DFT results

- CaRhSi3 (I4mm, tetragonal): DFT (PBEsol) second-order elastic constant C33 192.8 GPa, second-order elastic constant C44 49.45 GPa, Drude ħω_p (rms average over x, y and z) 4.455 eV, Drude plasma frequency for light polarized in the basal plane 4.277 eV, Drude ħω_p (c-axis component) 4.793 eV, product of resistivity and electron mean free path, averaged over directions 15.17 10⁻¹⁶ Ω m²
- K2GaBiO4 (P2/m): vdW-DF3-opt2 frequency of the lowest Γ-point optical mode (negative values denote imaginary frequencies) -73.21 1/cm
- La4SnGe3 (Cm, monoclinic), -1% biaxial strain parallel to (010): PET-OMat-S (machine-learned potential) frequency of the lowest Γ-point optical mode (negative values denote imaginary frequencies) 55.06 1/cm
- β-molybdenum diboride, P = 5 GPa: HSE12s theoretical energy gap 0.00 eV [experiment: MoB2 (hexagonal, P6/mmm) at ambient pressure: band gap = 0 eV (metallic, no gap)]
- MgAgAs-type TiPtGe, +1.5% biaxial strain parallel to (110): SCAN+rVV10 energy difference ΔE with respect to the unstrained lattice 7.235 meV atom⁻¹, average of the two in-plane principal stresses (tension taken as positive) 4.547 GPa
- V3Mo (Fm-3m, cubic): MS-PBEl electronic density of states near the Fermi level (within about 0.4 eV) 1.411 states/eV per atom, mixing energy relative to Mo and V in the Im-3m structure -72.92 meV atom⁻¹
- Nb2VIr (Ama2, orthorhombic): hybrid DFT (HSE06) polycrystalline longitudinal sound velocity 6.070 km s⁻¹, isotropic aggregate VS 3.333 km s⁻¹, ΘD (elastic) 441.5 K
- VWSe2Te2 (P-6m2): r2SCAN+rVV10 net magnetic moment μ 0.17 μB per atom
- Co2RuSi2 (I4/mmm, tetragonal): DFT (r2SCAN) formation enthalpy -0.04 eV/atom
- Cu4TeSe5 (I4/m): optB88-vdW (remark: doubtful: it includes the strain energy of another functional's geometry) formation enthalpy 0.02 eV/atom
- SrZnAsH (P3m1): DFT (PBEsol) (remark: doubtful) ⟨ε∞⟩ 10.76, n_avg (long-wavelength limit, mean over directions) 3.281
- AsSeCl (R3m, rhombohedral): DD-PBE0 theoretical energy gap 1.55 eV